DFT results

Compound; System; Functional; Remark; Result
free-standing Hf0.5Zr0.5O2 slab (parent phase: tetragonal P42/nmc, orientation: (101), cation layers: 5); indexed on a 3.6 × 3.6 × 5.2 Å cell, Hf and Zr in alternate planes, with 1 HF taken up on each face per 45 Å² cell; r²SCAN+rVV10; "not checked against measurements; sensitive to the arrangement of H; the k-mesh can miss a band edge"; "ionization energy (IE) on the side with the higher vacuum energy 7.67 eV; E_vac − E_VBM at the surface with the lower E_vac 7.59 eV; χ (face with higher E_vac) 2.96 eV; E_EA on the low-vacuum-level side of the slab 2.88 eV; theoretical energy gap (counting any surface states) 4.71 eV"
freestanding ZrO2 membrane with (110) faces and 5 cation layers, derived from the polar oIII polymorph (Pca2_1); polar axis c, bare; one-shot HSE06 on r²SCAN+rVV10 orbitals and geometries; "not checked against measurements; the k-mesh can miss a band edge"; "ionization energy (IE) on the side with the higher vacuum energy 6.27 eV; E_vac − E_VBM at the surface with the lower E_vac 6.14 eV; χ (face with higher E_vac) 1.51 eV; E_EA on the low-vacuum-level side of the slab 1.39 eV; theoretical energy gap (counting any surface states) 4.75 eV"
freestanding HfO2 membrane with (001) faces and 6 cation layers, derived from the polar oIII polymorph (Pca2_1); polar axis c, with 4 H2O taken up on each face and 1 × (H⁺ taken off on the positive face and H⁺ added on the negative face) per 26 Å² cell; HSE06 on r²SCAN+rVV10 geometries; "not checked against measurements; some molecules are loosely bound and turn easily; sensitive to the arrangement of H; the k-mesh can miss a band edge"; "ionization potential E_vac − E_VBM at the positively polarized surface 7.39 eV; ionization potential of the negatively polarized surface 7.32 eV; EA (positive polar face) 1.39 eV; electron affinity E_vac − E_C on the side with negative bound polarization charge 1.32 eV; theoretical energy gap (counting any surface states) 6.00 eV"
(001)-oriented freestanding β-Ga2O3 (C2/m) film 6 cation layers thick; indexed on a 12.2 × 3.0 × 5.8 Å cell, 2×1 cell, with 1 × (O replaced by 2 Cl) on each face per 37 Å² cell; r²SCAN+rVV10; "not checked against measurements; the k-mesh can miss a band edge"; "average ionization potential of the two surfaces 6.92 eV; mean of the top- and bottom-surface EAs 4.74 eV; theoretical energy gap (counting any surface states) 2.18 eV"